DFT results

Calculations on holes in BaAu2(SO4)4 (C2/m) with r2SCAN+SOC (remark: The holes are so heavy that they may hop rather than move in bands, which the calculation assumes) yield a thermopower S with 1e+18 carriers/cm³ at 900 K of 804 μV/K, a thermopower S with 1e+19 carriers/cm³ at 900 K of 606 μV/K, a thermopower S with 1e+20 carriers/cm³ at 900 K of 407 μV/K and a thermopower S with 1e+21 carriers/cm³ at 900 K of 203 μV/K. With r2SCAN+SOC, we obtain for electron carriers in CdMg₂Se₃ (Cc) a thermopower S with 1e+18 carriers/cm³ at 900 K of -432 μV/K, a thermopower S with 1e+19 carriers/cm³ at 900 K of -240 μV/K and a thermopower S with 1e+20 carriers/cm³ at 900 K of -88 μV/K. Calculations on electron carriers in cooperite (platinum(II) sulfide) with r2SCAN+SOC (remark: The undoped crystal's own electrons and holes change the coefficient by 10 μV/K or more up to 10¹⁸ per cm³ at 600 K and up to 10¹⁹ at 900 K, and the second set's often at heavier doping and lower temperature too. Those values hang on the gap, and on giving electrons and holes the same relaxation time. r2SCAN usually makes a gap too narrow. HSE06 gives these bands a gap of 1.48 eV) yield a thermopower S with 1e+18 carriers/cm³ at 900 K of -206 μV/K, a thermopower S with 1e+19 carriers/cm³ at 900 K of -454 μV/K, a thermopower S with 1e+20 carriers/cm³ at 900 K of -316 μV/K and a thermopower S with 1e+21 carriers/cm³ at 900 K of -133 μV/K. Calculations on p-type transport in GaPt₅P (P4/mmm) with HSE06+SOC yield a thermopower S with 1e+18 carriers/cm³ at 900 K of 2 μV/K, a thermopower S with 1e+19 carriers/cm³ at 900 K of 2 μV/K, a thermopower S with 1e+20 carriers/cm³ at 900 K of 3 μV/K and a thermopower S with 1e+21 carriers/cm³ at 900 K of 11 μV/K. With r2SCAN+SOC, we obtain for electron carriers in Rb₂N₃I (P4/mbm) a thermopower S with 1e+18 carriers/cm³ at 900 K of -651 μV/K, a thermopower S with 1e+19 carriers/cm³ at 900 K of -453 μV/K, a thermopower S with 1e+20 carriers/cm³ at 900 K of -262 μV/K and a thermopower S with 1e+21 carriers/cm³ at 900 K of -101 μV/K. With r2SCAN+SOC, we obtain for electrons in Ga2GeSe (I-42d) a thermopower S with 1e+18 carriers/cm³ at 900 K of -323 μV/K, a thermopower S with 1e+19 carriers/cm³ at 900 K of -195 μV/K and a thermopower S with 1e+20 carriers/cm³ at 900 K of -167 μV/K. With r2SCAN+SOC, we obtain for p-type transport in ordered Hf₀.₅Ti₀.₅O₂ (P2₁2₁2) a thermopower S with 1e+18 carriers/cm³ at 900 K of 872 μV/K, a thermopower S with 1e+19 carriers/cm³ at 900 K of 674 μV/K, a thermopower S with 1e+20 carriers/cm³ at 900 K of 476 μV/K and a thermopower S with 1e+21 carriers/cm³ at 900 K of 282 μV/K. With HSE06+SOC, we obtain for p-type transport in Sn₂CaO₃ (Pnma) a thermopower S with 1e+18 carriers/cm³ at 900 K of 729 μV/K, a thermopower S with 1e+19 carriers/cm³ at 900 K of 531 μV/K, a thermopower S with 1e+20 carriers/cm³ at 900 K of 334 μV/K and a thermopower S with 1e+21 carriers/cm³ at 900 K of 143 μV/K. With HSE06+SOC, we obtain for p-type transport in Sn₂PtFeNb₂ (I-42d) a thermopower S with 1e+18 carriers/cm³ at 900 K of 445 μV/K, a thermopower S with 1e+19 carriers/cm³ at 900 K of 579 μV/K, a thermopower S with 1e+20 carriers/cm³ at 900 K of 387 μV/K and a thermopower S with 1e+21 carriers/cm³ at 900 K of 197 μV/K. With r2SCAN+SOC, we obtain for holes in Ag3In(AsO4)2 (C2/m) (remark: The undoped crystal's own electrons and holes change the coefficient by 10 μV/K or more up to 10¹⁸ per cm³ at 600 K and up to 10¹⁹ at 900 K, and the second set's often at heavier doping and lower temperature too. Those values, of which some even have their sign reversed, hang on the gap, and on giving electrons and holes the same relaxation time. r2SCAN usually makes a gap too narrow. HSE06 gives these bands a gap of 2.00 eV) a thermopower S with 1e+18 carriers/cm³ at 900 K of -414 μV/K, a thermopower S with 1e+19 carriers/cm³ at 900 K of 208 μV/K, a thermopower S with 1e+20 carriers/cm³ at 900 K of 398 μV/K and a thermopower S with 1e+21 carriers/cm³ at 900 K of 203 μV/K. With r2SCAN+SOC, we obtain for p-type transport in La₂SiO₄CN₂ (P-1) a thermopower S with 1e+18 carriers/cm³ at 900 K of 746 μV/K, a thermopower S with 1e+19 carriers/cm³ at 900 K of 547 μV/K, a thermopower S with 1e+20 carriers/cm³ at 900 K of 350 μV/K and a thermopower S with 1e+21 carriers/cm³ at 900 K of 159 μV/K. With HSE06+SOC, we obtain for holes in Zn3BeTe4 (I-42m) a thermopower S with 1e+18 carriers/cm³ at 900 K of 605 μV/K, a thermopower S with 1e+19 carriers/cm³ at 900 K of 408 μV/K, a thermopower S with 1e+20 carriers/cm³ at 900 K of 219 μV/K and a thermopower S with 1e+21 carriers/cm³ at 900 K of 82 μV/K.